Computed values

| crystal | system | theory | remark | result |
|---|---|---|---|---|
| Rh in place of one Al atom 4.9 Å below the Al/Sc-terminated Al3Sc(111) surface | - | RPBE on rescaled rev-vdW-DF2 geometries | the same calculation in rev-vdW-DF2 missed its lab check on pure metals | E_f(Rh_Al) with respect to solid Rh and Al -0.95 eV |
| α-alumina | N_O–Mg_Al complex, 0 charge state, S = 1, near-C1 symmetry | PBEsol on HSE06 geometries | such values missed their lab check; not corrected for spin contamination | spin-spin dipolar zero-field splitting parameter D 32756 MHz; magnitude of the spin-spin contribution to the fine-structure parameter E 443 MHz |